First-principles data

* CdO (No. 225), palladium on the cadmium site, on 1 of 16 sublattice sites: r²SCAN (remark: doubtful: the average over energy may be far from the value at the Fermi level itself, and can even change the other way) density of states within about 0.4 eV of the Fermi energy 0.181 states/eV per atom
* VPO4F (No. 2), neutral vacancy on the phosphorus sublattice, 28-atom supercell: r2SCAN+rVV10 net spin magnetic moment per cell 1 μB, maximum atom-resolved spin moment 0.423 μB
* Sc5AlN6 (P-3m1): r²SCAN cell length a 3.135 Å, c 15.31 Å
* HgZnCd3STe4 (P1): r2SCANh computed VBM–CBM gap 1.4 eV
* HfTa5C5 (No. 12), neutral nitrogen at an interstitial site, 33-atom supercell: GGA-PBEsol density of states within about 0.4 eV of the Fermi energy 0.304 states/eV per atom
* PtPbAsO6 (P312), neutral As interstitial, 27-atom cell: HSE density of states within about 0.4 eV of the Fermi energy 0.000 states/eV per atom
* Ca5Pd4Ag(101) slab (No. 123), film 13.7 angstroms in thickness: HISS computed VBM–CBM gap 0.0 eV
* ScVO3(0001) slab (No. 148), film 9.3 angstroms in thickness: r²SCAN specific surface energy 1.4 J m-2
* B1 CaSe: GGA-PBEsol average high-frequency dielectric constant 5.842, long-wavelength index of refraction (isotropic average) 2.417, n_e − n_o 0.000; vs expt.: electronic permittivity = 5.1 (rock-salt), refractive index = 2.292 (at 555 nm)
* Pt7Cu5 (No. 25), neutral vacancy on the platinum sublattice (site 5 of 5), 36-atom supercell: GGA-PBEsol density of states within about 0.4 eV of the Fermi energy 0.778 states/eV per atom
* Ba3ZrTi2O9 (No. 38): LDA computed largest E_g near the Fermi energy 2.575 eV, computed E_LUMO − E_HOMO 2.575 eV
* Sc3RuGa2Al3 (No. 157), tin on the gallium site, on 1 of 6 sublattice sites: r²SCAN density of states within about 0.4 eV of the Fermi energy 0.455 states/eV per atom
* TaW3Se7Te (No. 156), neutral vacancy on the tungsten sublattice (site 3 of 3), 48-atom supercell: rVV10 density of states within about 0.4 eV of the Fermi energy 0.470 states/eV per atom
* Cu2ZnI4 (P-42m), neutral Zn vacancy, 28-atom cell, from the pure elements: r²SCAN ΔE_f 1.9 eV
* MoPt7 (No. 139), neutral vacancy on the platinum sublattice (next to 12 Pt), 40-atom supercell: r²SCAN average outward breathing displacement of the defect's nearest neighbours -0.033 Å, largest host-atom relaxation distance 0.054 Å
* ZrTa2Ir9 (No. 123), neutral vacancy on the iridium sublattice (site 2 of 4), 24-atom supercell, referenced to the pure elements: HSE (remark: doubtful: it includes the strain energy of another functional's geometry) ΔE_f 4.1 eV